Calculations on the calcium ruthenium platinum oxide Ca₂RuPtO₆ in C2/m, #12 with LDA (VWN) (remark: doubtful: it includes the strain energy of another functional's geometry) yield an energy of mixing from CaPtO3 and CaRuO3 in the Cmcm structure of 14.14 meV/atom.